Calculated properties

According to DFT-PBEsol, the (001) PdNi$_{4}$ surface (No. 12) (15.9 Å slab) has a magnetic moment per atom of 0.60 μB/atom.
At the DFT (LDA) level, an isolated sheet of TiCr$_{3}$Te$_{8}$ (No. 166) (1-layer) shows a magnetic moment per atom of 0.62 μB/atom.
According to DFT-r2SCAN, the (100) surface of Na2Fe2OSe2 (I4/mmm) (10.0 Å film) has a magnetic moment per atom of 1.14 μB/atom.
According to DFT (LDA), the (10-11) RhCo$_{4}$ surface (No. 166) (8.8 Å slab) has a magnetic moment per atom of 1.41 μB/atom.
At the v2-sregTM level, the (0001) Fe$_{2}$Al surface (No. 164) (12.7 Å slab) shows a magnetic moment per atom of 1.44 μB/atom.
At the DFT-PBEsol level, the (10-10) surface of FePt2 (P-62m) (6.4 Å film) shows a magnetic moment per atom of 1.34 μB/atom.
At the DFT-HSE06 level, a film with its surfaces parallel to the (001) planes of RaCrS$_{2}$ (≈9-Å-thick layer with the outermost S substituted by Te, indices in the ordered crystal's lattice basis) shows a magnetic moment per atom of 1.00 μB/atom.
According to DFT-PBEsol, the (11-20) RbTmO$_{2}$ surface (No. 166) (3.4 Å slab) has a magnetic moment per atom of 0.50 μB/atom.